DFT results

Rh4Co2In2BC (space group No. 139) | HSE06 hybrid DFT (remark: doubtful: it includes the strain energy of another functional's geometry) | ΔHf -0.35 eV per atom
TaP (space group Cmcm), -1% biaxial strain in the (001) plane | r2SCAN meta-GGA | maximum distance from P to its first-shell neighbors 2.771 Å | εzz (z normal to the (001) plane) 0.243 %
Cd2Al2Te5 (space group No. 164) | r2SCAN+D3(BJ) | density 5.511 g cm⁻³ | average nearest-neighbor distance 2.710 Å | a-axis lattice constant 4.259 Å | c-axis lattice parameter 17.59 Å | average of the 6 shortest interatomic distances from the Cd site 2.979 Å
AgLiIn2Te4 (space group No. 82) | DFT (PBEsol) | theoretical bandgap energy 0.81 eV
BaTaAs2 (space group No. 194) | r2SCAN meta-GGA | mean atomic volume 24.4 Å³ per atom
Li2Lu2Pd2SiGe (space group R3m) | SCAN0 | theoretical bandgap energy 1.41 eV
SnCl3F3Si (space group No. 12) | r2SCAN+D3(BJ) | mean atomic volume 23.5 Å³ per atom
PbTiS3 (space group No. 221) | TASK | strong-absorption onset (α = 10 μm⁻¹) 1.191 eV | reflectivity R(λ = 589 nm) 50.95 % | 589 nm refractive index 4.627 | imaginary part of the refractive index at 589 nm 2.464 | 193 nm refractive index 1.125 | imaginary part of the refractive index at 193 nm 2.064